First-principles data

compound	space group	theory	cell volume per atom [Å³ per atom]
HfTaC2 (hafnium tantalum carbide)	#8	r²SCAN	11.7
HfZrTi2Mo2N6	Pm	PBE	10.6